First-principles data

r2SCAN+U+rVV10 shifted to the HSE06 gap predicts that MnRb$_{2}$HCl$_{6}$ (I4/mmm) has a theoretical optical absorption onset relative to E$_{g}$ of 0.22 eV, a threshold energy for direct absorption of 10 per micrometer of 2.90 eV, a coefficient of direct absorption for 589 nm light of 0.00 per μm and a theoretical maximum power conversion efficiency of a 0.5 μm thick solar cell from direct absorption of 9.2 %.
r2SCAN meta-GGA predicts that CeRhSb (cerium rhodium antimonide) (F$\bar{4}$3m) has a formation energy per atom of -1.06 eV per atom.
r2SCAN meta-GGA gives KCd$_{4}$P$_{3}$ (potassium cadmium phosphide) (R$\bar{3}$m) a m$_{e}$* (DOS) of 0.10 m₀, a CB effective density of states at 300 K of 8.2e+17 cm⁻³, an energy difference between the first and second conduction bands of 0.75 eV, a hole mass of 0.48 m₀, a valence-band density-of-states effective mass of 0.96 m₀ and a N$_{v}$ at 300 K of 2.4e+19 cm⁻³.
r2SCAN meta-GGA predicts that Sr5Rh2Zn5 (C2/m) has an optical reflectivity R at 450 nm of 52 %, an optical reflectivity R at 550 nm of 53 %, an optical reflectivity R at 633 nm of 54 % and an optical reflectivity R at 650 nm of 54 %.